First-principles data

## cubic strontium titanate, -2.4% uniaxial strain along [111]
DFT (PBEsol) results
calculated band gap: 1.72 eV
expt.: unstrained SrTiO3 (Pm-3m): band gap = 3.2 eV (bulk)